{"compound": "substitutional chlorine impurity (Cl_O) in low-density (5.24 g cm⁻³) amorphous InGaZnO4", "system": "at the oxygen site bound to gallium at 1.86 and 1.90 Å and to zinc at 2.03 and 2.27 Å prior to defect formation", "method": "HSE06 (relaxed in HSE06)", "remark": "a learned potential made the glass; not checked against measurements; one site in one model; it settled at another place or with other bonds; includes a lasting rearrangement of the glass", "Fermi level, counted upwards from the conduction band minimum, at which the ion takes two electrons and parts into a neutral O vacancy and a distant ion (charge +1) [eV]": 0.48}
{"compound": "interstitial O near the a-Al2O3/a-InGaZn4O7 interface", "system": "distance to interface 1 = 0.1 Å, in a-Al2O3, CN(O) = 2 at q = +2, CN(Al) = 2 and CN(Zn) = 3 at q = -2", "method": "hybrid DFT (HSE06)", "remark": "one site in one model; the glass itself may hold the carrier; not converged with the cell's size; this method missed its lab check; includes rebonding", "configuration coordinate displacement ΔQ for the +2/0 transition [amu^½ Å]": 23.3}